DFT results

formula	case	method	remark	log10(k<sub>1</sub>/s⁻¹), forward step, T = 200 °C	log10(k<sub>1</sub>/s⁻¹), forward step, T = 300 °C	log10(k<sub>1</sub>/s⁻¹), forward step, T = 400 °C
reaction IrCp(CO)2* → Ir(cyclo[CCHCHCHCH])(CO)2* + H* on Ir(111) precovered with 3.7 NH per nm²	in-plane cell area 1.61 nm²	harmonic transition-state theory on RPBE//rev-vdW-DF2	an adsorbate's ring lies on the surface, and has nearly left its metal; the layer has a lower arrangement that the search missed; the layer rearranges into a higher form than its reference, and a lower one may exist; the search may have missed a lower arrangement of the layer; may be too fast, as any rise to the separated fragments isn't counted	5.1	6.6	7.6